First-principles data

| Compound | Symmetry | Method | Lowest optical phonon at the zone centre (negative if imaginary) [cm⁻¹] |
|---|---|---|---|
| orthorhombic ZrTaNiSi3 | Amm2 | r2SCAN | 126.8 |